Within r2SCAN meta-GGA, FeRhPd2 in P4/mmm, no. 123 (↑↑↓) is found to have a net magnetic moment of 0.43 μB per atom.